Cs3PdF5 (Pnma, #62) | r²SCAN | net moment 0.00 μB per atom